DFT results

With PBEsol+D3(BJ), we obtain for AgFSSr (space group P4/nmm) (-3.6% strain along [001], no Poisson relaxation) a calculated band gap of 1.52 eV.
Calculations on ZrNbTi2O8 (space group C222) with GGA-PBE yield a total magnetic moment per atom of 0.05 Bohr magnetons per atom.
With PET-OMat-S (machine-learned potential), we obtain for CdHgSeTe (space group P3m1) ([0001], [11-20] shear strain component = +4.5%) an energy relative to the unstrained structure of 2.361 meV per atom and a τ_shear of 0.502 GPa.
Calculations on Ba₃O₉SnTi₂ (space group Pmm2) with MACE-MPA-0 (machine-learned potential) yield a formation energy of -2.92 eV/atom.
Calculations on a nanosheet of indium(II) telluride (at the lattice parameters of InSe) with PBE+D4 yield an electron affinity (EA) of 3.73 eV.
Calculations on CeSn₃ (space group Pm-3m) with PET-OMat-S (machine-learned potential) yield a polycrystalline longitudinal elastic wave velocity vl of 3.536 km s⁻¹, a polycrystalline transverse sound velocity of 1.937 km s⁻¹ and a Debye temperature from elastic constants of 216.2 K.
With GGA-PBEsol, we obtain for brookite TiO2 (space group Pbca) (+2.4% biaxial strain in the (001) plane, other dimensions held) (remark: doubtful) an energy relative to the unstrained structure of 16.37 meV per atom.
With r²SCAN, we obtain for Co₆Ge₃Si₃Zr (space group P-6m2) (external pressure of 6 GPa) a cell volume per atom of 12.0 Å³/atom.
With GLLB-SC, we obtain for a nanosheet of Hf₃S₄Se₂ (remark: doubtful) an electron effective mass of 0.44 m_e.
With GGA-PBE, we obtain for hafnium germanate (space group P4/mmm) (at the lattice parameters of HfZrO₄) a ⟨dNN⟩ of 2.195 angstrom and an average distance from the Ge site to its 8 nearest neighbors of 2.190 angstrom.
Calculations on a sheet of CuO (+2.4% uniaxial strain in its plane, at right angles to a shortest lattice vector) with revPBE yield an average DOS within approximately ±0.2 eV of the Fermi level of 0.445 states/eV per atom.
With GGA-PBE, we obtain for AlGaO₃ (space group R3m) ((11-20) biaxial strain, ε = -1.6%) an electron effective mass of 0.29 m_e.
Calculations on Sc2BiFeO6 (space group Cm) with GGA-PBE yield an electron effective mass of 4.77 m_e.
With GLLB-SC, we obtain for a nanosheet of PbS₂Sn (in-plane εxx = εyy = -0.75%) a reciprocal of the direction-averaged inverse hole effective mass of 0.392 m_e.
With HSE06@PBE, we obtain for dipotassium hexachloropalladate (space group Fm-3m) a calculated Eg^dir of 2.418 eV.
Calculations on AgCs₂F₆Y (space group Fm-3m) ((110) biaxial strain, ε = +3%) with HSE06@PBE yield a calculated Eg^dir of 5.540 eV.
Calculations on Co₄GeSi₃ (space group R3) ((0001) biaxial strain, ε = -0.75%) with GGA-PBE yield an ε⊥ (normal to the (0001) plane) of 0.599 %.
With GGA-PBE, we obtain for Li2CaSi (space group Pm-3m) an average DOS within approximately ±0.4 eV of the Fermi level of 0.449 states/eV per atom, a max. Γ phonon freq. (computed cell) of 457.9 1/cm and a total-energy difference E − E(ordered Fm-3m) of 249.3 meV per atom.
With GGA-PBEsol, we obtain for PtAg3 (space group Pm-3m) (+0.75% biaxial strain in the (001) plane) a frequency of the lowest Γ-point optical mode (negative values denote imaginary frequencies) of 113.5 1/cm.
Calculations on FH₂La (space group P6/mmm) with HSE06@PBE yield a calculated band gap of 3.25 eV.
With GGA-PBEsol, we obtain for Mn3GaN (space group Pm-3m) an average DOS within approximately ±0.2 eV of the Fermi level of 0.668 states/eV per atom, a spin polarization near EF of -28.30 % and a highest spin moment of any atom of 0.986 μB. Experimentally, Mn3GaN (Pm-3m) has an ordered moment of 2.34 μB (cubic, for Mn, 4.2 K).
Calculations on a nanosheet of MoSeTe with GGA-PBE yield a calculated Eg^dir of 1.224 eV.
Calculations on WMo3Se4Te4 (space group Imm2) (+0.75% biaxial strain in the (010) plane) with GGA-PBE yield a reciprocal of the direction-averaged inverse hole effective mass of 1.169 m_e.
Calculations on BrCl₂ISr₂ (space group R3m) ((0001) biaxial strain, ε = +2.4%) with HSE06@PBE yield a calculated band gap of 5.31 eV.